Calculated properties

A neutral vacant Nb site (8-fold site) in Nb6WZn (I4/mmm) (32-atom host supercell) was studied in PBEsol, where its electronic density of states near the Fermi level (within about 0.4 eV) equals 0.998 states/eV per atom.
Within HSEsol, a Ta dopant on a Zr site (14-fold site) in Zr6CoGa2 (P-62m) (Ta doping level: 5.56%) is found to have an electronic density of states near the Fermi level (within about 0.4 eV) of 0.773 states/eV per atom.
Within r2SCAN, AlGa2PAs2 (C2/m) is found to have a transverse sound velocity v_t of the polycrystalline aggregate of 2.362 km/s and a Debye temperature (elastic) of 301.3 K.
the Fe5Ga (100) surface (C2/m) (13.8 Å slab) was studied in PBEsol, where its surface energy γ equals 2.81 J m⁻².
LaY2Sc3O9 (Cm) was studied in LDA (remark: doubtful), where its harmonic average of the effective mass of holes over crystal directions equals 4.842 m_0.
Within LDA, a Sb dopant on a Sn site in ordered CaSn0.75Ge0.25N2 (R-3m) (site fraction 1/6) (remark: doubtful: it includes the strain energy of another functional's geometry) is found to have an energy of substitution of 1.89 eV.
In4Ga2TeSe5 (P3m1) was studied in HSE06+D3(BJ), where its calculated largest energy gap near the Fermi level equals 0.989 eV and its calculated E_LUMO − E_HOMO equals 0.989 eV.
Ni4Au2Sn7 (C2/m) was studied in PBEsol (remark: without LO-TO splitting), where its ω_max(Γ) equals 231 cm^-1.